DFT results

[r²SCAN] Au2 Bi1 Cu2 Sn1 (No. 63): density of states within about 0.4 eV of the Fermi energy = 0.337 states/eV per atom
[HSE] Ag1 Al5 Ir1 Y1 (No. 12), +1% axial strain in the [010] direction: density of states within about 0.4 eV of the Fermi energy = 0.278 states/eV per atom, energy difference ΔE with respect to the unstrained lattice = 0.682 meV atom⁻¹, uniaxial stress (+ tensile, − compressive) = 1.111 GPa
[SCAN] B2 Co1 Mn1 (No. 26), external pressure of 6 GPa: density of states within about 0.4 eV of the Fermi energy = 0.442 states/eV per atom, spin polarization near the Fermi level = -44.31 %, maximum local spin moment = 2.283 μ_B
[rMS-RPBEl] Ag8 Al3 Ga3 (No. 6), Pm-ordered, unlike-pair fraction 58%: density of states within about 0.4 eV of the Fermi energy = 0.285 states/eV per atom
[DFT-LDA] PtPdSe3S (C2/m), P-1 order with 46% unlike pairs: density of states within about 0.4 eV of the Fermi energy = 0.328 states/eV per atom
[PBEsol+SOC] Co3 Fe8 Mn1 Pd4 (No. 99): density of states within about 0.4 eV of the Fermi energy = 0.981 states/eV per atom, maximum local spin moment = 2.898 μ_B, highest atom-resolved orbital moment mL in absolute value = 0.078 μ_B
[GGA-PBEsol] D8m pentatungsten trisilicide, -0.8% isotropic strain within the (110) plane: density of states within about 0.4 eV of the Fermi energy = 0.552 states/eV per atom, energy difference ΔE with respect to the unstrained lattice = 2.984 meV atom⁻¹, average in-plane stress (tensile positive) = -4.336 GPa
[r²SCAN] Ge1 Si6 Sn1 Sr4 Zn8 (No. 121): density of states within about 0.4 eV of the Fermi energy = 0.170 states/eV per atom